Computed values

## Cd3HgS2Se2 in R3m, +2.25% shear strain between [0001] and [11-20]
HSE06 results
remark: without LO-TO splitting
highest Γ-point phonon frequency: 283 1/cm

## InGaPAs in #25
r²SCAN+D4 results
theoretical band gap E$_g$: 0.79 eV

## Mg3CdO4 in C2/m, on the lattice of Mg3ZnO4
DD-r²SCANH results
theoretical band gap E$_g$: 5.98 eV

## LaZn$_2$Sb in #123
r²SCAN+SOC results
volume: 23.9 A^3/atom

## Rb$_5$CuSbAs in #160, fixed Cs$_5$CuSbAs cell
HSE06 results
remark: without LO-TO splitting
highest Γ-point phonon frequency: 234 1/cm

## LaTi$_2$MgC in #123
PBEsol+DMFT results
largest long-lived d-shell local moment in the paramagnetic state: 0.359 μ_B
highest instantaneous on-site magnetic moment of the d electrons: 1.641 μ_B
ratio of the quasiparticle effective mass to the band mass: 1.277

## Sc$_2$PdRh in #123
PET-OMAD-S (machine-learned potential) results
remark: without LO-TO splitting
highest Γ-point phonon frequency: 283 1/cm

## wurtzite magnesium selenide, uniaxial [1$\bar{1}$00] strain of +2.25%, laterally clamped
PBEsol results
minimum optical phonon frequency ω$_{min}$ at the Γ point (imaginary modes negative): 55.91 1/cm

## YCoSi in #129
r2SCAN results
DOS within ~0.4 eV of E$_F$: 0.618 states/eV per atom
spin polarisation in the vicinity of the Fermi level: 4.78 %
max. atomic spin moment m$_s$: 0.121 μ_B

## TiMoS$_3$Se in #156
rVV10 results
DOS within ~0.2 eV of E$_F$: 0.425 states/eV per atom

## hexagonal diamond elemental silicon in #194
r2SCAN results
second-order elastic constant C$_{44}$: 54.08 GPa
Poisson's ratio (Voigt–Reuss–Hill average): 0.215
v$_L$ (polycrystal): 9.023 km s⁻¹
v$_t$ (polycrystal): 5.435 km s⁻¹
Debye characteristic temperature from elastic data: 658.0 K
experiment: Si (Fd-3m): Poisson's ratio 0.22 (polycrystal, polysilicon), longitudinal speed of sound 9 km/s (anisotropic), transverse speed of sound 5.35 km/s (298 K, isotropic average from elastic moduli); Si (diamond, Fd-3m): Debye temperature 658 K

## TlSnF$_3$ in #148
MVS results
theoretical band gap E$_g$: 3.10 eV

## Cd3Zn3S2Te4 in P3m1
GW (G0W0@r²SCAN) results
theoretical minimum direct band gap: 1.016 eV

## ScRhCu2 in P4/mmm
r2SCAN results
mass per unit volume: 8.188 g/cm^3
mean distance to the closest neighbouring atom: 2.626 Å
lattice parameter along the a axis: 3.713 Å
c: 4.044 Å
avg. NN distance at the Cu site (12 neighbors): 2.705 Å

## SrAgNiZn in #160
MACE-MPA-0 (machine-learned potential) results
second-order elastic constant C$_{44}$: 7.44 GPa
Poisson's ratio (Voigt–Reuss–Hill average): 0.346
v$_L$ (polycrystal): 3.348 km s⁻¹
v$_t$ (polycrystal): 1.623 km s⁻¹
Debye characteristic temperature from elastic data: 191.2 K

## PtIrAl$_2$ in #225
r2SCAN results
E$_{form}$: -0.95 eV atom⁻¹